DFT results

formula	symmetry	system	functional	remark	result
Cd₂Mn₃O₈(100) surface	#12	Cd termination above 4 O	r2SCAN+U	-	calculated surface gap 1.80 eV
Y₄C₃(100) surface	#220	a half-occupied layer of C termination above 2 Y	DFT-r2SCAN	-	surface energy per unit area 1.4 J m-2
Er(SeO₃)Cl(001) surface	#62	OCl termination above Se	DFT-r2SCAN	4f levels left out	calculated surface gap 4.15 eV
WMoS₄(0001) surface	#164	S termination above Mo, S, S and W, from the bulk band edges	DFT-HSE06	-	electron affinity χ 4.2 eV